Computed values

According to SCAN, K₂BaPtO₄ (No. 119) has a density of states within about 0.2 eV of the Fermi level of 1.399 states/eV per atom.

At the r²SCAN level, NaZr₃O₆ (No. 8) shows a density of states within about 0.2 eV of the Fermi level of 0.330 states/eV per atom.